NH3* + O* → NH2* + OH* step on the (10-15) surface of Ru
functional: harmonic transition-state theory on RPBE//rev-vdW-DF2
log10(k_f/s⁻¹) at 200 °C, per site at unit coverages: 4.1
log10(k_f/s⁻¹) at 300 °C, per site at unit coverages: 5.5
log10(k_f/s⁻¹) at 400 °C, per site at unit coverages: 6.5
log10 of the reverse rate constant in s⁻¹ at 300 °C, per site at unit coverages: 4.2

bare Cu(111) slab, RuO4 adsorbed on a full inhibitor layer of hexafluoroacetylacetone (enol) (bound by Hhfac → C5HO2F6* + ½ H2; 2.7 per nm²), 1.48 nm² periodic slab model
functional: transition-state theory on r²SCAN+rVV10
remark: not checked against measurements; the inhibitors move aside, over an unknown barrier; with estimated vibrations
Arrhenius desorption activation energy of the intact molecule at 250 °C: 3.73 eV
log10 of the pre-exponential for desorption of the adsorbed molecule without reaction, in s⁻¹, at 250 °C: 17.0
150 °C rate constant for desorption as the intact molecule, as log10(k/s⁻¹): -27.4
250 °C rate constant for desorption as the intact molecule, as log10(k/s⁻¹): -18.9
350 °C rate constant for desorption as the intact molecule, as log10(k/s⁻¹): -13.2

SiICH2CHCH2 adsorbed on Ni/Si-terminated NiSi(010) (axes b < a < c)
functional: r²SCAN+rVV10//rev-vdW-DF2
remark: the same calculation in rev-vdW-DF2 missed its lab check
formation energy relative to CH4(g), SiH4(g), HI(g) and H2(g): -0.40 eV

electron-induced fragmentation of gas-phase ZnI into I⁺, a neutral zinc atom and 2 outgoing electrons
functional: r²SCAN-D4//ωB97X-D3(BJ)
remark: not checked against measurements
0 K thermochemical threshold energy: 11.68 eV

HfO2 in the orthorhombic Pbcn structure, epitaxially strained to the (011) plane of the polar phase at +3% biaxial strain, in its own lowest-energy orientation
functional: PBEsol
remark: not checked against measurements
total energy relative to the ferroelectric orthorhombic (Pca2_1) film: 42.9 meV per formula unit

free-standing Hf0.5Zr0.5O2 slab (parent phase: polar orthorhombic Pca21, orientation: (010), cation layers: 6), P ∥ c, alt. Hf/Zr planes, O swapped for NH on both sides, 2 per side per 27 Å²
functional: r²SCAN+rVV10
remark: not checked against measurements
CN_eff (cation layer 1 from the surface, two-face average): 5.6
CN_eff (cation layer 2 from the surface, two-face average): 6.7
CN_eff (cation layer 3 from the surface, two-face average): 6.8

Tl2Mg5 (No. 72), r2SCAN cell and atomic positions, with b > a > c
functional: LAK + Boltzmann transport with a constant relaxation time
remark: the same calculation in r2SCAN missed its lab check on Hall coefficients for a constant mean free path
initial slope dρ_H/dB of the ordinary Hall resistivity for B ∥ a at 295 K (negative if electron-like): -1.34 ×10⁻¹⁰ m³/C
ordinary Hall effect (OHE) coefficient in a weak b-axis magnetic field at 295 K (negative for electrons): -1.25 ×10⁻¹⁰ m³/C
low-field ordinary Hall coefficient R_H at 295 K for B ∥ c: 1.21 ×10⁻¹⁰ m³/C
295 K ordinary Hall coeff. (low field, avg. over directions, − for electrons, + for holes): -0.464 ×10⁻¹⁰ m³/C

gas-phase reaction Ru(dmpd)2 → Ru(CH3C(CH2)CHC(CH2)CH2) + Hdmpd, Hdmpd: 2,4-dimethyl-1,3-pentadiene, dmpd: 2,4-dimethylpentadienyl
functional: r²SCAN+rVV10//PBE0-D3(BJ)
remark: not checked against measurements
ΔH_298K of reaction: 413.7 kJ/mol

ZrF4 in the amorphous phase, reaction Zr(acac)* + 3 F* → Zr vacancy + ZrF3(acac)(g) at a top Zr atom (originally bonded to 6 F), in-plane supercell area: 1.39 nm2
functional: HSE06-D3(BJ)//r²SCAN+rVV10
remark: not checked against measurements; one site of one small amorphous model
etch product desorption energy: 3.21 eV

Cr(CO)6 on the bare NiAl(110) surface, molecular adsorption, coverage 1.08 nm⁻²
functional: vdW-DF2
remark: the same calculation in r2SCAN+rVV10 missed its lab check; at best metastable, as a reacted form is lower in r2SCAN+rVV10
E_slab+ads − E_slab − E_ads,free: 1.01 eV

H2O on the bare NiO(100) surface, molecular adsorption, coverage 0.73 nm⁻²
functional: r²SCAN+rVV10
remark: no Hubbard U
net Bader charge of the adsorbate: 0.04 e
ΔE_vac on adsorption: -0.08 eV
absolute Hirshfeld spin moment of the adsorbate: 0.03 μ_B

SiH3F* on Si/Ti-terminated Ti5Si3(0001)
functional: optB88-vdW//rev-vdW-DF2
remark: the same calculation in rev-vdW-DF2 missed its lab check; the program warned about an electronic state
chemisorption or physisorption energy (negative if bound): -2.42 eV
E_form (ref. HF(g), SiH4(g), H2(g)): -3.58 eV

amorphous In-Ga-Zn-O (In:Ga:Zn = 1:4:1), O atom (bonded to 2 Ga and 1 Zn; to 1 In, 1 Ga and 2 Zn without the defect; 3.48 Å from the defect) at an O vacancy (charge +2; the missing O was bonded to 1 In and 2 Ga; nearest metals Ga at 2.6 Å, In at 2.7 Å, Ga at 3.1 Å, Ga at 3.3 Å and Zn at 3.4 Å)
functional: r2SCAN
remark: such values missed their lab check; a learned potential made the glass; includes a lasting rearrangement of the glass
¹⁷O NMR quadrupolar coupling parameter C_Q: -5.65 MHz
EFG tensor asymmetry: 0.86

Cu(cyclo[CH2CH2CHCHCH2CHCHCH]) adsorbed on Al-terminated θ-CuAl2(001)
functional: rev-vdW-DF2
shortest bond between an Cu atom of the adsorbate and an Cu atom of the surface: 2.37 Å
minimum bond length from adsorbed-species copper to surface aluminum: 2.48 Å
minimum bond length from adsorbed-species carbon to surface aluminum: 2.04 Å
r_max(C–C), adsorbate-internal bonds: 1.55 Å
maximum Cu–C bond distance in the adsorbate: 2.13 Å

a-In-Ga-O (cation ratio In:Ga = 1:5), In atom (with a share of the trapped electrons; neighbours O at 2.18, 2.18, 2.23 and 2.42 Å; nearest metal Ga at 2.64 Å; 1.52 Å from the defect) at an O vacancy (charge 0; the missing O was bonded to 1 In and 2 Ga; nearest metals In at 1.5 Å, Ga at 1.8 Å, Ga at 2.5 Å, Ga at 3.4 Å and Ga at 3.7 Å)
functional: r2SCAN
remark: such values missed their lab check, which had only other elements; a learned potential made the glass
nuclear quadrupole interaction constant C_Q(¹¹⁵In): -185 MHz
EFG tensor asymmetry: 0.69

isolated W⁰–Tl⁰ atom pair, different orbitals for different spins, lowest state found
functional: scalar-relativistic ωB97M-V
remark: unlike r2SCAN's
net number of unpaired electrons at 1.1 Å: 1